[GGA-PBEsol] Sr2AuZn3 (Fmmm), Cd substituting for Zn (site 2 of 2), 1 in 18: ΔE_sub = -0.01 eV
[r2SCAN+rVV10] C40 chromium disilicide, Ag on the Si site, on 1 of 18 sublattice sites (remark: doubtful: a missing or small moment may come from starting with too little spin, or none): ΔE_sub = 3.04 eV
[GGA-PBEsol] Ga2Ti2O7 (P21/c), Cd substituting for Ga, 1 in 8: ΔE_sub = 3.59 eV
[PET-OMat-S+D3(BJ) (machine-learned potential)] nevskite (BiSe) (P-3m1), V substituting for Bi (site 1 of 3), 1 in 18: ΔE_sub = 0.15 eV
[LDA] LiBC (P63/mmc), Zn substituting for B, 1 in 18 (remark: doubtful: it includes the strain energy of another functional's geometry): ΔE_sub = 5.05 eV
[HSE] MgCu8In3 (P3m1), Si substituting for In (next to 12 Cu, 3 In and 1 Mg), 1 in 9: ΔE_sub = 0.94 eV
[SG4] Ba2MgZn3Si4 (barium magnesium zinc silicide) (P-4m2), Li on the Zn site (4-fold site), on 1 of 12 sublattice sites (remark: doubtful: it includes the strain energy of another functional's geometry): ΔE_sub = 0.27 eV
[r²SCAN] TiHf5NbC7 (titanium hafnium niobium carbide) (Cm), B on the C site (site 2 of 7), on 1 of 21 sublattice sites: ΔE_sub = 1.01 eV